crystal & space group & theory & remark & total magnetic moment per atom [μB/atom] \\
\hline
Ba3 Cu26 O16 & C222 & r2SCAN+U & - & 0.00 \\
Ba8 O7 & R-3m & optB86b-vdW & - & 0.00 \\
Bi2FeGaO6 & R3 & r2SCANh & - & 0.00 \\
CaPt3O6 & Cmmm & r2SCAN & - & 0.00 \\
VFeSi4 & P6222 & r2SCAN & - & 0.17 \\
Hf1 Mo1 S2 & R3m & rev-vdW-DF2 & - & 0.00 \\
Be2VN3 & P1 & r2SCAN & - & 0.00 \\
Ge2 Te3 & R-3 & r2SCAN+rVV10 & - & 0.00 \\
Ge1 Os1 Sc1 & P-62m & r2SCAN & - & 0.00 \\
Cd2 S1 Se1 & I-42d & HSE06 & - & 0.00 \\
Ag1 As4 Ga1 Si2 & I-4 & r2SCAN & - & 0.00 \\
Ca1 Si4 Y1 & P6/mmm & PBEsol & - & 0.00 \\
Al2 O1 Se2 & P-3m1 & HSE06 & - & 0.00 \\
La1 O6 Ta3 & P63/mcm & r2SCAN & - & 0.00 \\
tungstenite (WS2) & P63/mmc & optB86b-vdW & - & 0.00 \\
Mo2 O11 V2 & P-1 & r2SCAN+U & - & 0.00 \\
Fe3Te & P4/nmm & PBEsol & the magnetic order is undecided & 0.00 \\
Ba1 Pb4 Se5 & I4/m & r2SCAN+rVV10 & - & 0.00 \\
DyBiO2Cl2 & Pmma & HSE06 & 4f moments left out & 0.00 \\
Ba2 Ge3 Sn3 & P-6m2 & r2SCAN & - & 0.00 \\
stibiocolumbite (NbSbO4) & - & HSE06 & - & 0.00 \\
Ag6 Cu2 Si2 Zn3 & I4/mmm & r2SCAN & - & 0.00 \\
Ag1 Hf1 Ir2 Mg2 & P4/mmm & r2SCAN & - & 0.00 \\
Ag7 Al2 Ge2 Ni5 Zn2 & P4/mmm & r2SCAN & - & 0.00 \\
Cs2Ba4Zn5Sn29 & R3 & r2SCAN+rVV10 & - & 0.00 \\
Ni6SbO8 & Fm-3m & r2SCAN & - & 0.00 \\
Fe3Co2Ir3 & P4mm & r2SCAN & - & 2.06 \\
Cr1 Mo1 O6 Rh1 & P42nm & r2SCAN+U & - & 0.00 \\
Cr1 Cu1 Te2 & P-3m1 & r2SCAN & the magnetic order is undecided & 0.00 \\
Ag1 Cs1 Cu1 Nb1 Te4 & Ama2 & r2SCAN+rVV10 & - & 0.00 \\
F4 Fe1 V1 & Cmmm & r2SCAN+U & - & 0.17 \\
B1 C1 Li2 & P-6m2 & r2SCAN & - & 0.00 \\